MgGaF₅ in C222₁ by DFT-r2SCAN → formation enthalpy -3.29 eV atom⁻¹
Sc₅ZrN₄ in C2/m by DFT-r2SCAN → formation enthalpy -1.70 eV atom⁻¹
Ba3Nd4O9 in Cc by DFT-r2SCAN → formation enthalpy -3.25 eV atom⁻¹
Sm3GaC in Pnma by DFT-r2SCAN → formation enthalpy -0.49 eV atom⁻¹
Mg₃PaN₄ in P2/c by DFT-r2SCAN → formation enthalpy -1.15 eV atom⁻¹
CaMg₇Hg₈Cd₁₆Se₃₂ in P4̄2m by HSEsol → formation enthalpy -0.81 eV atom⁻¹
Li₅ScO₄ in Pbca by DFT-r2SCAN → formation enthalpy -2.42 eV atom⁻¹
RaSr₁₁V₂₄O₇₂ in Pm by DFT-r2SCAN → formation enthalpy -2.81 eV atom⁻¹